DFT results

| compound | system | functional | result |
|---|---|---|---|
| Si(100)-(2×1), with one H on each dimer atom | reaction Si-H* + Si2H6 → Si-SiH3* + SiH4 (ligand exchange on a hydrogen-ended surface), 1.18 nm² cell | r2SCAN+rVV10 | zero-point correction to the activation barrier (from the adsorbed state) -0.07 eV; zero-point correction to the transition-state energy (relative to the separated reactants) -0.03 eV; zero-point correction to the adsorption energy before reaction 0.04 eV; zero-point correction to the reaction energy (from the separated reactants to the separated products) -0.01 eV |
| α-cristobalite SiO2(101) with 4.9 single silanols per nm² | etch step (*O)3SiH + H2O(g) → (*O)3Si(OH) + H2(g) (H2O replacing H), 1.63 nm² cell | r2SCAN+rVV10 | zero-point correction to the activation barrier (from the adsorbed state) -0.13 eV; zero-point correction to the transition-state energy (relative to the separated reactants) -0.02 eV; zero-point correction to the adsorption energy before reaction 0.1 eV; zero-point correction to the reaction energy (from the separated reactants to the separated products) -0.15 eV |
| otherwise H-covered Si(001) with a (2×1) reconstruction | reaction Si2H5* → SiH* + SiH4(g) (elimination from an adsorbed fragment; the group's SiH3 leaves with one of its own H atoms) at the two atoms of one dimer (Ge-Si2H5 and Ge-H), periodic surface cell, 2.36 nm² | r2SCAN+rVV10 | zero-point correction to the activation barrier (from the start of the path) -0.05 eV; zero-point correction to the reaction energy (to the separated products) -0.06 eV |
| clean Ge(111)-(2×2) with adatoms | reaction SiHCl3(g) → SiHCl2* + Cl* (dissociative adsorption; SiHCl2 goes to the Ge adatom and Cl to the Ge rest atom) at an adatom and the nearest rest atom (bare Ge and bare Ge), periodic surface cell, 1.66 nm² | r2SCAN+rVV10 | zero-point correction to the activation barrier (from the adsorbed state) -0.02 eV; zero-point correction to the transition-state energy (relative to the separated reactants) -0.01 eV; zero-point correction to the adsorption energy before reaction 0.01 eV; zero-point correction to the reaction energy (from the separated reactants to the product) 0.01 eV |